Calculated properties

At the r2SCAN+U+rVV10 level, HgMn5Br12 (space group C2/m) shows a nearest-neighbour bond length d(Mn–Br) of 2.70 Å and a nearest-neighbour bond length d(Hg–Br) of 2.81 Å.

At the r2SCAN level, ordered LaPdSb0.5As0.5 (space group P-6m2) shows a ΔEf of -1.31 eV per atom.

At the r2SCAN+rVV10 level, Sb2I2F11 (space group C2) shows a calculated band-gap energy (incl. SOC) of 0.00 eV.

According to r2SCAN, Mg2ZnGa5 (space group Pbam) has a hyperbolic bandwidth of 0.00 eV and a mean interband ε″ (800–2500 nm) of 80.

At the r2SCAN level, Pd6SnAs (space group P4/mmm) shows a nearest-neighbour bond length d(Pd–As) of 2.77 Å, a shortest Pd–Pd distance of 2.77 Å and a nearest-neighbour bond length d(Pd–Sn) of 2.81 Å.

At the r2SCAN level, Na3Ce2InS6 (space group C2/m) shows a CBM effective mass of 0.76 m0.

According to r2SCAN, MgCo2P (space group Pnma) has a Co 3d orbital occupancy per atom of 8.0, an occupied Co 3d band centre relative to EF of -2.15 eV, a P 3p orbital occupancy per atom of 4.1 and an occupied P 3p band centre relative to EF of -5.48 eV.

According to r2SCAN, Nb5Cr4Fe (space group P4/mmm) has a μ_Fe of -1.52 μB.